Calculated properties

## RuSi (Pm-3m, #221), sheared along [001] on (110), cell otherwise free to relax
r²SCAN results
remark: past the first instability in r2SCAN
Ru-Si bond length (most elongated bond of this type) under a shear strain of 14%: 2.736 Å
Ru-Si bond length (most elongated bond of this type) under a shear strain of 17.5%: 2.804 Å
Ru-Si bond length (most elongated bond of this type) under a shear strain of 21%: 2.876 Å
Ru-Si bond length (most elongated bond of this type) under a shear strain of 24.5%: 2.949 Å
Ru-Si bond length (most elongated bond of this type) under a shear strain of 28%: 3.022 Å
Ru-Si bond length (most elongated bond of this type) under a shear strain of 31.5%: 3.096 Å

## AlRh (Pm-3m, #221), Pd solute, rich limits from the elemental reference phases or the onset of spontaneous vacancy formation, neglecting secondary compound phases
optB86b-vdW on r2SCAN geometries results
remark: the same calculation in r2SCAN missed its lab check; this route is in doubt
equilibrium Ea for Rh-vacancy-assisted diffusion from the ground-state site, Rh-rich: 5.76 eV
Al-rich equilibrium activation enthalpy of diffusion via V_Rh, with its most stable site as the zero of energy: 3.17 eV

## gaseous Ge(NH2)3, name: triamidogermanium
G0W0@ωB97X-D3(BJ)//ωB97X-D3(BJ) results
remark: not checked against measurements
negative of the energy of occupied level 7 relative to vacuum, counted from the highest, degenerate levels grouped: 16.2 eV
negative of the energy of occupied level 8 relative to vacuum, counted from the highest, degenerate levels grouped: 16.4 eV
negative of the energy of occupied level 9 relative to vacuum, counted from the highest, degenerate levels grouped: 17.3 eV
negative of the energy of occupied level 10 relative to vacuum, counted from the highest, degenerate levels grouped: 26.0 eV
negative of the energy of occupied level 11 relative to vacuum, counted from the highest, degenerate levels grouped: 26.8 eV

## OH-terminated MgO(111) (initial bridging hydroxyl density 13.1 nm⁻²) with 6.6 OH/nm² exchanged for F, 0.92 nm² slab cell
r2SCAN+rVV10 results
N_broken (back bonds, per cell): 0

## amorphous 2:1:3 indium-gallium-zinc oxide, Zn atom (bonded to 4 O at 1.90 to 2.05 Å), quenched sample no. 7, free of defects
LAK on r2SCAN geometries results
remark: such values missed their lab check; a learned potential made the glass
⁶⁷Zn C_Q: -19.0 MHz

## Ge, C–vacancy pair (C(Ge)–V(Ge)), at the measured lattice, charge -3, spin 1/2, about Cs symmetry, nucleus: Ge with 4 Ge at 2.45 to 2.49 Å, 3.54 Å from the atom with the most spin, mean of 2 alike
HSE06 results
spin density integrated over the atom's Voronoi cell: 0.043 electrons
net s-electron spin within the atom's projector augmented-wave sphere: 0.005 electrons
Np↑ − Np↓ in the atom's PAW sphere: 0.025 electrons
d-orbital spin population in the atom's PAW sphere: 0.001 electrons

## reaction Ru(acac)2(CO)2* → Ru(acac)(CO)2* + acac* on Ru(0001) precovered with 5.0 O per nm², 1.59 nm² cell, acac: acetylacetonate
rev-vdW-DF2 results
remark: this method missed its lab check on clean surfaces' barriers; a lower path may have been missed; any barrier to entering the layer is left out; DFT didn't follow the whole path
transition-state energy relative to the gas-phase reactant: -1.90 eV

## V_O + 2F defect close to the Al2O3/Si(001) interface, a-Al2O3, 0.2 Å from interface 1 = upper Si(001) surface in contact with Al2O3
r²SCAN results
remark: one site in one model; not checked against measurements
binding energy (positive if bound) relative to 2 separate atoms of interstitial F 7.1 Å into the amorphous Al2O3 (Fermi level at the VBM of Si): 1.06 eV
binding energy (positive if bound) relative to 2 separate atoms of interstitial F 7.1 Å into the amorphous Al2O3 (Fermi level at mid-gap of Si): 0.30 eV
binding energy (positive if bound) relative to 2 separate atoms of interstitial F 7.1 Å into the amorphous Al2O3 (Fermi level at the CBM of Si): -0.45 eV